We ran hybrid DFT (HSE06) on interstitial O in wurtzite AlN in P63mc (net spin 0 μB at charge 0 and 1 μB at charge -1) (remark: one charge is never the lowest (negative U); the carrier changes its orbital on the way; one vibration describes it poorly; from an extrapolated curve; such barriers missed their lab check, and real ones can be far lower) and found that its classical capture barrier from the configuration-coordinate curves (electron capture at charge 0) is 0.51 eV, its Marcus capture barrier (electron capture at charge 0) is 0.28 eV and its Marcus capture barrier (hole capture at charge -1) is 0.01 eV.

We ran DFT (r2SCAN) on the N-Pt pair (N_Si–Pt_Si) in diamond cubic Si (M_tot = 0 μ_B at q = +1, M_tot = 1 μ_B at q = 0) (remark: one charge is never the lowest (negative U); from an extrapolated curve; such barriers missed their lab check, and real ones can be far lower) and found that its classical capture barrier from the configuration-coordinate curves (hole capture at charge 0) is 0.17 eV.

When the In-vacancy pair (In_Ga–v_Ga) in wurtzite GaN in P63mc (M_tot = 2 μ_B at q = +1, M_tot = 3 μ_B at q = 0) is calculated with DFT (r2SCAN) (remark: the same atoms are lower as another defect; may be a broken-symmetry spin state; the spin is unsure; such barriers missed their lab check, and real ones can be far lower), the classical capture barrier from the configuration-coordinate curves (hole capture at charge 0) is 0.06 eV and the Marcus capture barrier (hole capture at charge 0) is 0.06 eV.

We ran DFT (r2SCAN) on a Zn-for-Si substitution in 4H-SiC in P63mc (hexagonal Si site, net spin 2 μB at charge 0 and 1 μB at charge -1, metastable configuration at charges 0 and -1) (remark: the spin is unsure; from an extrapolated curve; such barriers missed their lab check, and real ones can be far lower) and found that its classical capture barrier from the configuration-coordinate curves (hole capture at charge -1) is 0.17 eV.

When Sc on Hf's site next to a vacancy of O in HfZrO4 in Pc (on the O site with 2 Hf + 2 Zr neighbours at a mean 2.19 Å, net spin 0 μB at charge -1 and 1 μB at charge -2) is calculated with HISS (remark: the pair isn't bound at some charges; from an extrapolated curve; such barriers missed their lab check, and real ones can be far lower), the classical capture barrier from the configuration-coordinate curves (electron capture at charge -1) is 0.05 eV and the Marcus capture barrier (electron capture at charge -1) is 0.05 eV.

We ran DFT (r2SCAN) on the Al-vacancy pair (Al_Hf–v_O) in monoclinic HfO2 in P21/c (4-fold Hf-coordinated O site, mean distance 2.20 Å, total magnetic moment 1 μB for q = 0 and 0 μB for q = -1, metastable configuration for q = 0) (remark: the host also self-traps holes; such barriers missed their lab check, and real ones can be far lower) and found that its classical capture barrier from the configuration-coordinate curves (hole capture at charge -1) is 1.70 eV and its Marcus capture barrier (hole capture at charge -1) is 1.61 eV.